DFT results

According to r2SCAN, S on N's site next to interstitial H in BN (F-43m) (charge 0) (remark: such values missed their lab check, which had only other elements) has a B 1s EB(defective) − EB(pristine) in the initial-state picture for an atom 0.4 Å from the defect centre of -0.85 eV, an initial-state B 1s core-level shift (CLS) in binding energy vs. pristine bulk, mean over 3 atoms 2.5 Å from the defect centre of 0.14 eV, an initial-state B 1s core-level shift (CLS) in binding energy vs. pristine bulk, mean over 3 atoms 2.8 Å from the defect centre of -0.05 eV and a B 1s EB(defective) − EB(pristine) in the initial-state picture for an atom 4.5 Å from the defect centre of 0.22 eV.